DFT results

Compound, System, Theory, Remark, Result
"SiO2(101) (α-cristobalite, 4.9 single silanols/nm²)", "band of the symmetric N-C stretch of CH3 bonded to N (3 modes per cell) at the reacting site after the step Zn-O-H* + Hf(NMe2)4 → Zn-O-Hf(NMe2)3* + HNMe2 (earlier: ZnMe2 binds at O-H and loses Me as CH4, then H2O replaces the grafted group's Me with OH, releasing CH4), 1.6 nm² supercell", GGA-PBEsol, not checked against measurements; the product may have lower forms, "infrared intensity (per cell, field normal to the surface) 15 km/mol"
pristine Ir(111), "band of the symmetric C-H stretch of CH2 bonded to C and Ir (mixed with the antisymmetric C-H stretch of CH3 bonded to C; one mode per cell) at the reacting site before the step Et* + H* → C2H6 (earlier: C2H6 dissociates at a bond to H), 1.0 nm² supercell", GGA-PBEsol, not checked against measurements, "infrared intensity (per cell, field normal to the surface) 7.1 km/mol"
"β-Si3N4(0001) (NH2: 6.0 nm⁻², NH: 6.0 nm⁻²)", "band of the rock of CH3 bonded to N (mixed with the antisymmetric N-C stretch of CH3 bonded to N; the 4th highest in wavenumber of 4 such; one mode per cell) at the reacting site after the step N-H* + SiMe2(NMe2)2 → N-SiMe2(NMe2)* + HNMe2, 1.5 nm² supercell", rev-vdW-DF2, not checked against measurements; the product may have lower forms, "infrared intensity (per cell, field normal to the surface) 0.2 km/mol"
otherwise H-terminated Si(001)-2×1, "band of the Si-O stretch of OH bonded to Si (mixed with the bend of OH bonded to Si; motion of the slab's own bonds; the higher in wavenumber of 2 such; one mode per cell) at the reacting site after the step H2O(g) → OH* + H* (at the two atoms of one dimer (bare Si and bare Ge)), 2.4 nm² supercell", rev-vdW-DF2, not checked against measurements; the product may have lower forms, "infrared intensity (per cell, field normal to the surface) 3.0 km/mol"
"hydroxylated monoclinic HfO2(-111), with 2.3 terminal OH and 2.3 bridging OH per nm²", "band of the Mo-O stretch of O bonded to Mo (the higher in wavenumber of 2 such; one mode per cell) at the reacting site after the step O-H* + MoOCl4 → O-MoOCl3* + HCl, 1.3 nm² cell", GGA-PBEsol, "not checked against measurements; other bonds also changed, which the equation doesn't show; the product may have lower forms", "infrared intensity (per cell, field normal to the surface) 71 km/mol"
clean Ge(100)-p(2×2) with buckled dimers, "band of the skeletal bend at Ge bonded to three Ge and N (mixed with the motion of the slab's own bonds; skeletal bend at N bonded to two C and Ge; one mode per cell) at the reacting site after the step Hf(NMe2)4 → Hf(NMe2)3* + NMe2*, 1.3 nm² supercell", GGA-PBEsol, "not checked against measurements; another conformer than in r2SCAN+rVV10; the product may have lower forms; rough, from few k-points", "infrared intensity (per cell, summed over both in-plane directions) 66 km/mol"
"fluorinated monoclinic ZrO2(-111), with 18.0 F per nm²", "band of the antisymmetric Zr-F stretch of F bonded to three Zr (mixed with the Zr-F stretch of F bonded to two Zr; one mode per cell), 1.3 nm² cell", GGA-PBEsol, not checked against measurements, "infrared intensity (per cell, field normal to the surface) 4.7 km/mol"
amorphous InGaZnO4 surface model (OH coverage = 6.9 nm⁻²), "band of the O-H stretch of OH bonded to Ga and In (mixed with the O-H stretch of OH bonded to two Zn; one mode per cell) at the reacting site after the step O-H* + O-SiH3* → (O)2SiH2* + H2 (earlier: SiH3(NiPr2) binds at O-H and loses NiPr2 as HNiPr2), 1.2 nm² supercell", r²SCAN+rVV10, "not checked against measurements; one small patch, and a learned potential made the glass; the product may have lower forms", "infrared intensity (per cell, field normal to the surface) 1.3 km/mol"
pristine Cu(111), "band of the symmetric Cu-O stretch of O bonded to three Cu (mixed with the antisymmetric Ru-O stretch of O bonded to three Cu and Ru; one mode per cell) at the reacting site after the step RuO4 → RuO3* + O*, 0.9 nm² supercell", r²SCAN+rVV10, not checked against measurements; the product may have lower forms, "infrared intensity (per cell, field normal to the surface) 2.3 km/mol"
bare Ru(0001), "band of the C-O stretch of CO bonded to W (the lower in wavenumber of 2 such; 2 modes per cell) at the reacting site after the step W(CO)6 → W(CO)5* + CO*, 1.0 nm² cell", GGA-PBEsol, not checked against measurements; the product may have lower forms, "infrared intensity (per cell, field normal to the surface) 9.3 km/mol"
hydroxyl-terminated α-Al2O3(0001) (15.3 μ-OH/nm²), "band of the bend of OH bonded to two Al (the higher in wavenumber of 2 such; 5 modes per cell) at the reacting site before the step O-H* + Ru(EtCp)2 → O-Ru(EtCp)* + EtCpH, 1.4 nm² supercell", rev-vdW-DF2, not checked against measurements, "infrared intensity (per cell, field normal to the surface) 50 km/mol"
pristine hexagonal La2O3(0001), "band of the antisymmetric La-O stretch of O bonded to Hf and three La (one mode per cell) at the reacting site after the step HfCl4 → HfCl3* + Cl*, 1.2 nm² supercell", rev-vdW-DF2, "not checked against measurements; other bonds also changed, which the equation doesn't show; the product may have lower forms; less sure, as it couples to atoms that were held", "infrared intensity (per cell, field normal to the surface) 4.8 km/mol"
pristine Rh(111), "band of the antisymmetric C-H stretch of CH2 bonded to C and Rh (one mode per cell) at the reacting site after the step ZnEt2 → ZnEt* + Et*, 1.0 nm² supercell", r²SCAN+rVV10, not checked against measurements; the product may have lower forms, "infrared intensity (per cell, field normal to the surface) 0.1 km/mol"